Computed values

the gas-phase dissociative ionization e⁻ + AsHCl2 → AsHCl + Cl⁺ + 2 e⁻
functional: PBE0-D3(BJ)//ωB97X-D3(BJ)
remark: not checked against measurements
thermodynamic threshold (T = 0 K): 16.14 eV

Ga2O3 in the amorphous state, Ga atom (neighbours O at 1.78, 1.89 and 1.92 Å; nearest metal Ga at 2.97 Å; 1.65 Å from the defect) with the most spin in its sphere at an O vacancy (charge +1; the missing O was bonded to 4 Ga; nearest metals Ga at 1.7 Å, Ga at 2.1 Å, Ga at 2.2 Å, Ga at 2.3 Å and Ga at 3.3 Å)
functional: HSE06 on r²SCAN geometries
remark: a learned potential made the glass; this form is never the stable one in HSE06
spin-up minus spin-down s-electron count in the atomic PAW sphere: 0.144 electrons
atomic p spin population (PAW sphere): 0.125 electrons
atomic d spin population ρd within the PAW radius: 0.005 electrons

electron-impact production of I⁺ from gaseous IrI with neutral Ir and 2 free electrons in the final state
functional: ωB97M-V//ωB97X-D3(BJ)
remark: not checked against measurements; includes a large, rough spin-orbit shift
thermodynamic threshold (T = 0 K): 12.90 eV

cubic Li2AgAl in F-43m, r2SCAN structure
functional: PBEsol + Boltzmann transport with a constant mean free path
remark: the same calculation in r2SCAN missed its lab check
ordinary RH (295 K, B → 0): 0.611 ×10⁻¹⁰ m³/C

the aqueous reaction H2O2 + GeHF2(SiH3) → H2O + GeHF2(OSiH3), undissociated molecules at 1 mol/L in pure water, no explicit solvent
functional: PBE0-D3(BJ)/SMD//B3LYP-D4
remark: checked against only a few measurements
Gibbs free energy of reaction at 25 °C: -421.7 kJ mol⁻¹

TaHCl3⁺ + Cl + 2e⁻ channel in electron ionization of gaseous TaHCl4
functional: ωB97M-V//ωB97X-D3(BJ)
remark: not checked against measurements
thermodynamic threshold (T = 0 K): 11.31 eV

the reaction CCHCHCCHO* → CHCCHCHC* + O* on Rh(211)
functional: optB88-vdW//rev-vdW-DF2
remark: the same calculation in rev-vdW-DF2 missed its lab check
activation energy from the adsorbed reactant: 0.91 eV

PH3 adsorbed on the Mo(110)(2×1)-O surface with O in threefold hollows at 1/2 ML, coverage 0.89 per nm², intact
functional: rev-vdW-DF2
remark: not checked against measurements
adsorption energy, defined as E(adsorbate/surface) − E(surface) − E(free adsorbate): -1.07 eV

gas-phase reaction SiMe2(NMe2)2 + H2O → SiMe2(NMe2)(OH) + HNMe2
functional: PBE0-D3(BJ)
remark: not checked against measurements; the barrier from the reactants' complex may be much higher
HTS − ΣH(separated reactants) at 298 K, one step: 80.4 kJ mol⁻¹
entropic term ΔS‡ of the one-step barrier at 298 K and 1 bar, measured from separated reactants: -163 J/(mol K)

a-C:H (36 at.% H, C96H54), one triplet O2 molecule, at one cell's bottleneck, in a ring of 23 C atoms, centred 1.54 Å from the nearest atom of the undisturbed glass, closest contact O to H 2.02 Å
functional: rev-vdW-DF2 on r²SCAN+rVV10 geometries
remark: not checked against measurements; the glass is a bond-switching model; the search can miss sites where the gas takes an electron or reacts; the top is approximate, as no saddle converged
permeation activation energy EP (maximum along the most favorable pathway through the glass, measured from the free gas): 1.27 eV
Ea for diffusion (highest transition state on the easiest route through the glass vs. the most stable site): 1.34 eV

parallel-stacked bilayer H-MoTe2 (AbA BcB), at +1% biaxial strain, sites lettered from the bottom, anions in capitals
functional: optB86b-vdW
remark: not checked against measurements
electrostatic potential jump from the vacuum below to the vacuum above: -61.9 mV
interlayer shear mode frequency in the rigid-layer approximation: 16.4 cm⁻¹
wavenumber of the rigid-layer breathing mode: 24.6 cm⁻¹
valence band splitting at the K point (top two bands): 71 meV
electrostatic potential offset Δφ of the upper layer relative to the lower (averaged over atomic positions): -58.7 mV

a single Pt adatom on bare β-Mo2N(001)
functional: transition-state theory on rev-vdW-DF2
remark: the same calculation in r2SCAN+rVV10 missed its lab check on barriers
hopping rate per path in the easiest direction at 25 °C: 3e-17 s⁻¹
hopping rate per path in the easiest direction at 100 °C: 2.1e-11 s⁻¹
hopping rate per path in the easiest direction at 250 °C: 9.2e-05 s⁻¹
hopping rate per path in the easiest direction at 400 °C: 0.45 s⁻¹

oxygen interstitial (O_i) in a-In-Ga-Zn-O with In:Ga:Zn = 2:3:1, at a site where it rests at charge 0 as a peroxide ion, with O bonded to Ga at 2.11 Å, In at 2.20 Å, In at 2.54 Å, and O bonded to Ga at 2.16 Å, In at 2.17 Å, In at 2.48 Å, Fermi level at the conduction band minimum, against ½O2
functional: HSE06
remark: a learned potential made the glass; not checked against measurements, and a related check on crystals missed; one site in one model
E_f (q = 0): 0.95 eV

interstitial H near the a-HfO2/a-InGaZnO4 interface, 6.8 Å into the amorphous InGaZnO4 from interface 1, bonded to 1 O at charge +1, bonded to 1 O at charge -1
functional: r2SCAN
remark: one site in one model; one charge is only metastable; the glass itself may hold the carrier; the H stays a proton, with its electrons on the stack's own atoms; the same calculation in HSE06 missed its lab check
E(+1/-1) − EV, with EV of amorphous InGaZnO4: 2.42 eV

gas-phase WF6···AlH3 adduct formed prior to ligand exchange to WHF5 and AlH2F, singlet
functional: PW6B95-D3(BJ)//ωB97X-D3(BJ)
remark: not checked against measurements
H − H(separated reactants) at 298 K: -19.3 kJ mol⁻¹

β-Si3N4(0001) with 6.0 OH and 6.0 NH per nm², after replacing 0.7 OH per nm² by Cl, 1.50 nm² cell
functional: r²SCAN+rVV10
remark: from a provisional projection; the starting surface has a lower form
avg. ICOHP (Si–N back bonds, intact), before modification, surface Si binding 1 added Cl: -8.18 eV
mean ICOHP per intact Si–N back bond in the modified surface, surface Si carrying 1 added Cl: -8.20 eV

InGaZnO4 in the amorphous state, O atom (bonded to 1 In, 1 Ga and 1 Zn; to 1 In, 2 Ga and 1 Zn without the defect; 2.34 Å from the defect) at an O vacancy (charge +2; the missing O was bonded to 1 In, 1 Ga and 1 Zn; nearest metals In at 2.2 Å, Ga at 2.4 Å, Zn at 2.7 Å, Zn at 2.8 Å and In at 3.2 Å)
functional: r2SCAN
remark: such values missed their lab check; a learned potential made the glass
electric quadrupole coupling constant C_Q of the O-17 nucleus: 6.07 MHz
electric field gradient asymmetry parameter: 0.32

Ge(110):H, reaction Si2H6(g) + H* → SiH3* + SiH4(g) (exchange with a surface group; the molecule's Si atom gives one of its own H atoms to the leaving group, and takes the surface's) at a surface Ge atom, 1.36 nm² cell
functional: ωB97M-V//r²SCAN+rVV10
remark: not checked against measurements
energy barrier measured from the adsorbed state: 1.93 eV
ΔE‡ measured from the infinitely separated reactants: 1.64 eV
reverse activation energy from the adsorbed products: 2.25 eV
effective energy barrier including the desorption step (largest climb from any state to any later state): 1.93 eV

(101) surface of α-cristobalite SiO2 with a single-silanol density of 4.9 nm⁻², C atom (bonded to 3 H and C; 1.4 Å above the adsorbate-free surface's top heavy atom; one of 2 alike) of intact adsorbed InEt3, coverage 0.61 per nm²
functional: HSE06 ΔSCF on r²SCAN+rVV10 geometries
remark: not checked against measurements
core-level C 1s binding-energy shift (relative to C bonded to 3 H and C in gaseous InEt3): -0.90 eV

amorphous In-Ga-Zn oxide (In:Ga:Zn = 4:2:3), Ga atom (bonded to 4 O; to 5 O without the defect; 2.91 Å from the defect) at interstitial H (charge -1; as a hydroxyl; nearest metals In at 2.4 Å, In at 2.5 Å, Ga at 2.9 Å, Ga at 2.9 Å and In at 3.1 Å)
functional: LAK on r²SCAN geometries
remark: such values missed their lab check; a learned potential made the glass; it may ionize in a larger cell; metals trap two of the electrons, and in HSE06 such forms are almost never as stable as charge +1; includes a lasting rearrangement of the glass; the sign means little, as η is near 1
⁷¹Ga quadrupole coupling C_Q (eQV_zz/h): 16.7 MHz

reaction W((CH3)3CN)2(N(CH3)2)2* → W((CH3)3CN)2(CH3NCH2)(N(CH3)2)* + H* on W(110)
functional: optB88-vdW//rev-vdW-DF2
remark: the same calculation in rev-vdW-DF2 missed its lab check
activation energy from the adsorbed reactant: 0.70 eV
saddle-point energy with respect to the gaseous reactant: -3.91 eV

CF2O adsorbate on Ir(111)
functional: optB88-vdW//rev-vdW-DF2
remark: the same calculation in rev-vdW-DF2 missed its lab check
energy of adsorption (negative = exothermic): -0.49 eV
energy of formation from H2O(g), CH4(g), HF(g) and H2(g): 2.19 eV

a-InGaO (In:Ga = 1:2), In atom (neighbours O at 2.13, 2.18, 2.22, 2.25 and 2.26 Å; H at 2.06 Å; nearest metal Ga at 3.08 Å; 2.06 Å from the defect) at an O vacancy holding one H (charge 0; as H on metal; the missing O was bonded to 2 In and 1 Ga; nearest metals Ga at 1.8 Å, In at 2.2 Å, In at 2.3 Å, Ga at 3.0 Å and Ga at 3.4 Å)
functional: LAK on r²SCAN geometries
remark: a learned potential made the glass; this form is never the stable one in HSE06
spin-up minus spin-down s-electron count in the atomic PAW sphere: 0.002 electrons
atomic p spin population (PAW sphere): 0.005 electrons
atomic d spin population ρd within the PAW radius: 0.002 electrons

diamond cubic Si in Fd-3m, Be on Si's site, in its lowest form at each charge
functional: DD-r²SCAN
relaxation volume ΔV_rel of the -2 charge state, Fermi energy at the valence band edge: -7.3 Å³
relaxation volume for q = -2, EF at the CBM: -1.8 Å³
gradient of formation energy against tensile biaxial strain, (001) plane, charge -2, p-type limit (EF at VBM): 57 meV/%
strain sensitivity of the charged-state formation energy at the VBM, q = -2, uniaxial tensile stress along [110], signed per unit tensile strain: 27 meV/%

Pbcn GeO2 (001) slab model (α-PbO2 prototype, 5 cation layers, no substrate), indexed on a 4.3 × 5.3 × 4.8 Å cell, bare
functional: one-shot HSE06 on r²SCAN+rVV10 orbitals and geometries
remark: not checked against measurements; the k-mesh can miss a band edge
ionisation potential averaged over the two faces: 9.99 eV
average electron affinity (EA) of the top and bottom surfaces: 5.47 eV
computed Eg (counting any surface states): 4.52 eV

monoclinic HfO2 in P21/c, N on O's site next to N on O's site, charge +2, spin 1, on the O site with 3 Hf at a mean 2.08 Å and the O site with 3 Hf at a mean 2.08 Å, about C1 symmetry, nucleus: Hf with 6 O at 2.06 to 2.22 Å and 1 N at 2.26 Å, 2.26 Å from the atom with the most spin
functional: HSE06
spin-up minus spin-down electron count in the atom's Voronoi cell: 0.033 electrons
site-projected net spin of s character (PAW sphere): 0.002 electrons
PAW-sphere p spin population of the atom: 0.004 electrons
Nd↑ − Nd↓ in the atom's PAW sphere: 0.022 electrons

surface reaction SiI3CH2CHCH2* → SiI2CH2CHCH2* + I* on the Si-terminated IrSi(011) surface (axes b < a < c)
functional: harmonic transition-state theory on rev-vdW-DF2
remark: this method missed its lab check on barriers
log10 of the forward rate coefficient in s⁻¹ at 200 °C: 6.8
log10 of the forward rate coefficient in s⁻¹ at 300 °C: 7.9
log10 of the forward rate coefficient in s⁻¹ at 400 °C: 8.7
common logarithm of the rate constant of the back reaction in s⁻¹ per site, at 300 °C and unit coverages: -8.3
log10 γ at 300 °C, γ = reaction probability per gas-surface collision: 0.0

reaction RhCp(CO)2* → Rh(cyclo[CCHCHCHCH])(CO)2* + H* on Al/Rh-terminated RhAl(110)
functional: RPBE//rev-vdW-DF2
remark: this method puts whole depositions too far uphill
ΔrE for separately adsorbed species: 0.45 eV

Si-terminated fluorite CoSi2(100) roughened by a half-monolayer strip of its own atoms between two straight steps, steps about 15.0 Å apart, 113 Å² surface cell
functional: r2SCAN
remark: not checked against measurements; the bare face reconstructs in this cell
fraction of reflected electrons with conserved in-plane wavevector: 0.29
fraction of electrons reflected into a different band: 0.42

an extra Ge atom in organosilicate glass (SiCOH) with two methyl groups to three Si, charge +1, Fermi level at mid-gap, mean over cells' lowest sites
functional: HSE06 on r²SCAN geometries
remark: not checked against measurements; the glass is a bond-switching model
solution energy relative to a free Ge atom: -0.63 eV

carbon in-diffusion at Ta(110), 1.6 C atoms/nm², from its most stable site on the surface to that up to 2.15 Å deep
functional: rev-vdW-DF2 + harmonic transition-state theory
log₁₀[k(200 °C)/s⁻¹]: -0.8
log₁₀[k(300 °C)/s⁻¹]: 1.6
log₁₀[k(400 °C)/s⁻¹]: 3.3

Cu at the coincidence interface of Ru(0001) with N-terminated wurtzite AlN(000-1), one solute atom per 0.76 nm², matched at 4:3 surface cells, rotated by 30°, AlN strained by 0.5% and 0.5%
functional: PBEsol
remark: the same calculation in r2SCAN missed its lab check; an idealized interface, with no sites tried inside the AlN; includes a transfer of charge that parted faces wouldn't have
Rice-Wang ΔW_sep per solute, solute retained on the cleaved AlN surface (< 0 embrittling): -0.76 eV